First-principles data

triclinic Li$_{3}$VOF$_{5}$ [P1], vanadium-site Cr (Cr$_{V}$), 1/4 substitution by DFT (PBEsol) => M$_{tot}$ per cell 5 Bohr magnetons, highest spin magnetic moment among all atomic sites 1.681 Bohr magnetons